First-principles data

Task: estimate the DFT (r2SCAN) result for Ba2MoN3 (P-1, #2).
Answer: mean Bader charge (Ba) 1.43 e, mean Bader charge (Mo) 1.78 e and mean Bader charge (N) -1.55 e

Task: estimate the DFT (r2SCAN) result for CoPd3 (I4/mmm).
Answer: net moment 0.73 μB per atom
In the lab, CoPd3 (phase not stated) shows a saturation moment per atom of 0.84 μB.

Q: What does DFT (r2SCAN) give for ZnPt2Se3 (P-3m1, #164)?
A: The interband ε2 (3 eV) is 16 and the interband ε2 (5 eV) is 8.1.

Q: What does r2SCAN + SOC give for ZnAl2Se4 (P-42m, #111)?
A: The valence spin splitting is 0.00 meV and the conduction spin splitting is 0.00 meV.

Task: estimate the r2SCAN+U+rVV10 result for K3Ti2Cl9 (Cmc21).
Answer: nearest neighbours (Ti–Cl) 2.31 Å and nearest neighbours (K–Cl) 3.19 Å

Task: estimate the DFT (r2SCAN) result for PrCuSb2 (P4/nmm, #129).
Answer: permittivity at 633 nm (ε1) 4.8 and permittivity at 633 nm (ε2) 16

Q: What does r2SCAN+rVV10 give for CsBaZnBr5 (C2/c, #15)?
A: The electron density of states mass is 0.43 m_e, the effective density of conduction states at 300 K is 7.1e+18 per cm³, the distance to the next conduction band is 0.80 eV, the hole mass is 6.0 m_e, the hole density of states mass is 7.3 m_e and the effective density of valence states at 300 K is 4.9e+20 per cm³.

Task: estimate the DFT (r2SCAN) result for Y3Mg3PtAl2 (P-62m, #189).
Answer: resistivity times mean free path along worst axis 30.1 ×10⁻¹⁶ Ω m²

Q: What does r2SCAN+rVV10 give for KNa2AsS4 (I-42m, #121)?
A: The computed least direct gap is 2.29 eV.

Q: What does DFT (r2SCAN) give for LaYCu2As4 (P4mm)?
A: The reflectance (450 nm) is 43 %, the reflectance (550 nm) is 40 %, the reflectance (633 nm) is 42 % and the reflectance (650 nm) is 42 %.

Task: estimate the r2SCAN+rVV10 result for CaTcCl6 (C2/m).
Answer: electron mass (at 19° from the normal to the ab plane) 6.4 m_e, electron mass (along b) 7.7 m_e and electron mass (at 19° from a) 15 m_e

Task: estimate the DFT (r2SCAN) result for YFeSi3 (I4mm).
Answer: reflectance (450 nm) 52 %, reflectance (550 nm) 55 %, reflectance (633 nm) 57 % and reflectance (650 nm) 58 %

Task: estimate the DFT (r2SCAN) result for Hf2GaGe3 (Amm2, #38).
Answer: field gradient Vzz (Ga) -6.22 ×10²¹ V/m², field gradient's asymmetry (Ga) 0.03, quadrupole coupling size (Ga) 25.7 MHz and highest NQR line (Ga) 12.9 MHz

Task: estimate the hybrid DFT (HSE06) result for Bi2WO6 (C2/m).
Answer: computed least direct gap 3.39 eV, computed band gap with spin-orbit coupling 3.04 eV and computed least direct gap with spin-orbit coupling 3.30 eV

Task: estimate the DFT (r2SCAN) result for CoFe2Se4 (Cm, #8).
Answer: elastic constant (C44) 34.8 GPa, elastic constant (C55) 32.9 GPa, elastic constant (C66) 30.8 GPa, elastic constant (C15) -3.7 GPa, elastic constant (C25) 2.8 GPa and elastic constant (C35) 1.4 GPa

Task: estimate the r2SCAN+U result for Cu6RhF12 (R-3, #148).
Answer: mean Bader basin volume (Cu) 10.7 Å³, mean Bader basin volume (Rh) 12.0 Å³ and mean Bader basin volume (F) 12.2 Å³

Task: estimate the r2SCAN+rVV10 result for C6H9ClINO (P21/c, #14).
Answer: electrons per atom (filled shells, C 2p) 2.8, band centre from the valence band top (filled shells, C 2p) -4.63 eV, electrons per atom (filled shells, H 1s) 0.5, band centre from the valence band top (filled shells, H 1s) -6.54 eV, electrons per atom (filled shells, O 2p) 5.0 and band centre from the valence band top (filled shells, O 2p) -4.38 eV

Task: estimate the r2SCAN+rVV10 result for C8H7Br3N2O3 (P-1, #2).
Answer: energy of formation -0.28 eV per atom

Q: What does hybrid DFT (HSE06) give for ErTmW2N6 (C2/c, #15) (remark: 4f levels left out)?
A: The computed band gap is 3.30 eV.

Q: What does DFT (r2SCAN) give for CrMn2CuN (P-4m2, #115)?
A: The log moment slope with log volume is 0.80 and the hydrostatic bulk modulus is 129 GPa.

Task: estimate the r2SCAN+rVV10 shifted to the HSE06 gap result for C9H9Br3N2O3 (P-1).
Answer: onset of direct absorption at 1 per μm 4.36 eV, computed onset above band gap 0.09 eV, onset of direct absorption at 10 per μm 4.36 eV, direct absorption at 589 nm 0.00 per μm and efficiency of an ideal solar cell 0.5 μm thick by direct absorption 0.0 %

Q: What does DFT (r2SCAN) give for Na3LiTc2O6 (C2/m, #12)?
A: The mean Bader basin volume (Na) is 7.5 Å³, the mean Bader basin volume (Li) is 3.0 Å³, the mean Bader basin volume (Tc) is 10.8 Å³ and the mean Bader basin volume (O) is 13.5 Å³.

Task: estimate the r2SCAN+rVV10 result for Li3IBr2 (Imm2, #44).
Answer: electrons per atom (filled shells, I 5p) 5.7, band centre from the valence band top (filled shells, I 5p) -0.92 eV, electrons per atom (filled shells, Br 4p) 5.7 and band centre from the valence band top (filled shells, Br 4p) -1.88 eV

Task: estimate the DFT (r2SCAN) result for Hf2In5 (P4/mbm, #127).
Answer: reflectance (450 nm) 51 %, reflectance (550 nm) 55 %, reflectance (633 nm) 55 % and reflectance (650 nm) 56 %

Task: estimate the DFT (r2SCAN) result for Sc4Ag3In2 (C2/m, #12).
Answer: plasma frequency 2.68 eV, rms Fermi velocity 3.21 ×10⁵ m/s, resistivity times mean free path 23.5 ×10⁻¹⁶ Ω m², lowest plasma frequency 2.40 eV, highest plasma frequency 2.89 eV and resistivity times mean free path along best axis 21.3 ×10⁻¹⁶ Ω m²

Q: What does DFT (r2SCAN) give for Ca3Pd2Zn2As4 (P-3m1, #164)?
A: The permittivity at 633 nm (ε1) is 12 and the permittivity at 633 nm (ε2) is 5.8.

Task: estimate the DFT (r2SCAN) result for Al2VS4 (C2/m).
Answer: energy of formation -1.25 eV per atom

Task: estimate the DFT (r2SCAN) result for La4Mg3Fe (P4/mmm, #123).
Answer: field gradient Vzz (Fe) 7.29 ×10²¹ V/m² and field gradient's asymmetry (Fe) 0.00

Q: What does DFT (r2SCAN) give for Sc3PdAl2 (P4/mmm, #123)?
A: The field gradient Vzz (Pd) is -4.12 ×10²¹ V/m², the field gradient's asymmetry (Pd) is 0.00, the quadrupole coupling size (Pd) is 65.7 MHz, the highest NQR line (Pd) is 19.7 MHz, the field gradient Vzz (Al) is -0.10 ×10²¹ V/m² and the field gradient's asymmetry (Al) is 0.00.

Q: What does r2SCAN+rVV10 give for RbKEu2Bi2 (P4mm, #99)?
A: The volume is 43.8 Å³ per atom.

Q: What does r2SCAN+U give for K3Tl3NiF8 (R-3m, #166)?
A: The magnetisation is 0.078 T.

Q: What does DFT (r2SCAN) give for GdCo9Si2 (I41/amd)?
A: The resistivity times mean free path along worst axis is 23.2 ×10⁻¹⁶ Ω m² and the spin polarisation of current is 70 %.